HSE06 at r2SCAN's lattice run on 4H-carborundum, Mg_Si-V_C complex, 4H polytype, charge state -2, point group Cs finished: average distance between the defect Mg atom and 3 neighboring C atoms = 2.121 angstrom